{"compound": "AgGaSnTe4", "space_group": "I-4", "method": "r2SCAN+rVV10", "number of 4d electrons per silver atom in filled states": 9.9, "centre of gravity of the occupied Ag 4d states with respect to the top of the valence band [eV]": -3.83, "number of 4s electrons per gallium atom in filled states": 1.2, "centre of gravity of the occupied Ga 4s states with respect to the top of the valence band [eV]": -7.11, "number of 4p electrons per gallium atom in filled states": 1.9, "number of 5s electrons per tin atom in filled states": 1.4}
{"compound": "Tl2(C2H2O4)(C2O4)", "space_group": "P21/c", "method": "r2SCAN+rVV10", "number of 6s electrons per thallium atom in filled states": 1.9, "centre of gravity of the occupied Tl 6s states with respect to the top of the valence band [eV]": -2.40, "number of 6p electrons per thallium atom in filled states": 0.5, "centre of gravity of the occupied Tl 6p states with respect to the top of the valence band [eV]": -3.87, "number of 1s electrons per hydrogen atom in filled states": 0.4, "centre of gravity of the occupied H 1s states with respect to the top of the valence band [eV]": -9.32}